formula, system, method, remark, isotropic ²⁷Al hyperfine coupling a [MHz], axial ²⁷Al hyperfine coupling b (A∥ = a + 2b) [MHz]
AlN, "Li replacing Al (Li_Al), charge +1, spin 3/2, about C3v symmetry, nucleus: Al with 4 N at 1.87 to 1.92 Å, 1.92 Å from the atom with the most spin, mean of 3 alike", HSE06, the isotropic part lacks core polarization, -8.06, 0.64